First-principles data

With ωB97M-V/SMD//B3LYP-D4, we obtain for the second intermediate in the aqueous oxidation of the Ge-Si bond of Ge(SiH3)(OH)2-SiH3 (a cluster model of SiGe) by HOCl (3 further explicit waters, etchant at 1 mol/L, multistep oxidation; at this point: with the bond whole) a Wiberg bond index of the Ge–Si bond to the leaving group of 0.45, a partial charge on the central Ge from IAO population analysis of 0.56 e and an IAO atomic charge on the departing Si atom of 0.82 e.
With r2SCAN+rVV10, we obtain for BuSH adsorbed on Ru(0001), with a full layer of H in fcc hollows (coverage 0.99 × 10¹⁴ cm⁻², molecular state) a deformation energy of the surface of 0.03 eV, a distortion energy of the adsorbate, E_dist,ads of 0.03 eV, an interaction energy of adsorbate and substrate frozen in their adsorbed geometries of -0.70 eV and a nonlocal vdW term of the adsorption energy of -0.48 eV.